First-principles data

Q: What does hybrid DFT (HSE06) give for Rh5FeTi2B2 (P4/mbm)?
A: The DOS within ~0.4 eV of EF is 0.271 states/eV per atom, the spin polarization around the Fermi energy is -31.56 % and the maximum spin magnetic moment on a single atom is 3.481 μB.

Q: What does r²SCAN+rVV10 give for Sn2Ir (Fm-3m)?
A: The DOS within ~0.4 eV of EF is 0.401 states/eV per atom.

Q: What does hybrid DFT (HSE06) give for a neutral Ti antisite on the Hf site in TiHfN2 (R-3m) (28-atom cell)?
A: The DOS within ~0.4 eV of EF is 0.338 states/eV per atom.

Task: estimate the DFT (r2SCAN) result for Ga4P2NSb (Cm).
Answer: DOS within ~0.4 eV of EF 0.104 states/eV per atom

Q: What does DFT (LDA) give for SnGe (Cm)?
A: The DOS within ~0.4 eV of EF is 0.079 states/eV per atom.

Q: What does DFT (r2SCAN) give for Sn on the Bi site in BiCu4P10 (R3m) (1 in 4)?
A: The DOS within ~0.4 eV of EF is 0.144 states/eV per atom.

Task: estimate the DFT (LDA) result for Cr3V2 (I4/mmm).
Answer: DOS within ~0.4 eV of EF 0.769 states/eV per atom

Q: What does rVV10 give for a neutral I interstitial in VNbI6 (P-31m) (24-atom cell) (remark: doubtful: the moment doesn't fit the electron count, so bands are partly filled on this k-mesh)?
A: The DOS within ~0.4 eV of EF is 0.660 states/eV per atom, the spin polarization around the Fermi energy is 53.61 %, the cell spin magnetic moment is 8.005 μB and the maximum spin magnetic moment on a single atom is 2.063 μB.

Q: What does DFT (r2SCAN) give for a neutral vacant Zr site in AlZr4As (P4/mcc) (24-atom cell)?
A: The DOS within ~0.4 eV of EF is 0.785 states/eV per atom.

Q: What does HSE12s+SOC give for NiCa2 (P-1)?
A: The DOS within ~0.4 eV of EF is 0.572 states/eV per atom.

Q: What does GFN1-xTB (tight binding) give for neutral H at an interstitial site in WC-type ZrSe (54-atom cell)?
A: The DOS within ~0.4 eV of EF is 2.979 states/eV per atom.

Task: estimate the DFT (LDA) result for SnAu4PdAs2 (Immm).
Answer: DOS within ~0.4 eV of EF 0.431 states/eV per atom